Calculated properties

Formula  Symmetry  Theory  Result
rhombohedral Sb3SeY4  R-3m, no. 166  r2SCAN  formation energy -1.6 eV per atom
B2 ScCu  Pm-3m  r2SCAN  root-mean-square Fermi velocity 5.73 10⁵ m/s; plasma frequency along a 5.60 eV; plasma frequency along b 5.60 eV; plasma frequency along c 5.60 eV
cubic InMg3N  Pm-3m, no. 221  r²SCAN+rVV10  formation energy -0.5 eV per atom
cubic AgLa  Pm-3m, no. 221  LDA  density 8.05 g/cm³; energy above competing phases 18 meV/atom; states at Fermi level 1.02 per eV per atom